* Cs2CrTiCl6 in C2/m: DFT-r2SCAN density 3.38 g/cm³, energy above competing phases 25 meV/atom, cohesive energy 3.68 eV/atom
* RbAgO2 in Pmmm: DFT-r2SCAN density 5.41 g/cm³, cohesive energy 3.07 eV/atom
* SnBi2O2F4 in Cmcm: DFT-PBE density 7.02 g/cm³, cohesive energy 4.06 eV/atom
* Fe3O4 in P21/m: r2SCAN+U density 4.98 g/cm³, energy above competing phases 40 meV/atom; vs measured: Fe3O4 (Fd-3m): density 5.21 g/cm³ (given as specific gravity)
* HgSr in Pm-3m: DFT-PBE density 7.39 g/cm³, energy above competing phases -71 meV/atom, cohesive energy 1.44 eV/atom, states at Fermi level 0.67 per eV per atom
* tetragonal spinel cadmium manganite: r2SCAN+U+rVV10 density 5.72 g/cm³, energy above competing phases -17 meV/atom
* MnMg2PBr3 in P-3m1: r2SCAN+rVV10 density 3.79 g/cm³, energy above competing phases 20 meV/atom, cohesive energy 3.47 eV/atom
* P2Te3 in Cm: r2SCAN+D4 density 4.86 g/cm³